Crystal  Space group  System  Theory  Remark  Result
BaLiCuO2  P-4m2  2 + 2 superlattice  MACE-MPA-0 (machine-learned potential)  -  enthalpy of formation -1.7 eV/atom
BaAg2ZnGe  Imm2  -  r²SCAN+SOC  -  volume per atom 23 Å3/atom
SrCaMgH6  P3m1  1 + 1 superlattice  DFT (PBEsol)  -  harmonic mean of the directional hole effective masses 0.412 m_e; shear modulus (VRH average) 41.23 GPa; polycrystalline Young's modulus (Hill) 97.38 GPa; largest normal-mode wavenumber at the simulation cell's Brillouin-zone center 1339 cm-1; ν_VRH 0.181; polycrystalline P-wave velocity 6.296 km/s
Ni3Li  Pm-3m  -  DFT (PBEsol)  -  D(E) averaged from about 0.4 eV below to about 0.4 eV above E_F 1.346 states/eV per atom; electron spin polarization in an energy window around E_F -30.02 %; largest local spin magnetic moment μ_spin 0.431 μB
Zr2NbVC2N2  P2/m  2 + 2 superlattice  HSE06 hybrid DFT  -  enthalpy of formation -1.0 eV/atom
LiIr2Si  Fm-3m  -  rMS-RPBEl  -  calculated band gap E_g 0.0 eV
CaCuAuSn2  P2/c  2 + 2 superlattice  optB88-vdW  -  D(E) averaged from about 0.4 eV below to about 0.4 eV above E_F 0.389 states/eV per atom
SrZrAs2  P63/mmc  -  rSCAN  -  D(E) averaged from about 0.4 eV below to about 0.4 eV above E_F 0.167 states/eV per atom
Ti2Pt2CuPdAu2  P-4m2  1 + 1 superlattice  r2SCAN meta-GGA  -  enthalpy of formation -0.6 eV/atom
Y3PSb2  I4/mmm  -  r2SCAN meta-GGA  -  lattice constant a 4.282 angstrom; c-axis lattice parameter 18.07 angstrom; calculated density 5.423 g/cc; average nearest-neighbour interatomic distance 2.929 angstrom; mean Sb–neighbor distance (6 nearest neighbors) 3.059 angstrom
HfTiV4Mo2N4  Pmm2  1 + 1 superlattice  r²SCAN+rVV10  -  D(E) averaged from about 0.4 eV below to about 0.4 eV above E_F 0.598 states/eV per atom
Hf2ZrN  Cmmm  -  OFR2  -  D(E) averaged from about 0.4 eV below to about 0.4 eV above E_F 0.531 states/eV per atom
CsRbAg2Cd2Se4  P-4m2  1 + 1 superlattice  MACE-MPA-0+D3(BJ) (machine-learned potential)  -  compression modulus 26 GPa
CoAg2NiAl4  Pmmm  -  PBEsol+DMFT  -  largest persistent d-electron local moment in the paramagnet 0.266 μB; largest instantaneous d-electron local moment 1.299 μB; m*/m_band 1.304
ordered GaTe0.5Se0.5  -  2D form  rev-vdW-DF2  doubtful  E_vac − E_CBM 4.1 eV
MgZrNi4  F-43m  -  PET-OMat-S (machine-learned potential)  -  ν_VRH 0.283; polycrystalline P-wave velocity 5.894 km/s; transverse sound velocity v_t of the polycrystalline aggregate 3.240 km/s; Debye characteristic temperature from elastic data 453.1 K